DFT results

At the DFT-r2SCAN level, wurtzite AlN in which Zn replaces 12.5% of the cations and 4.17% of the N sites are left vacant for charge compensation (stress-free, one quasi-random Al42Zn6N46 cell) shows a longitudinal sound speed along c at open circuit of 10.07 km/s. At the CCSD(T)//PBE0-D3(BJ) level, the gas-phase reaction Si(SiH3)F3 → Si(SiH3)F2 + F shows a bond dissociation enthalpy at 298 K of 668.6 kJ/mol.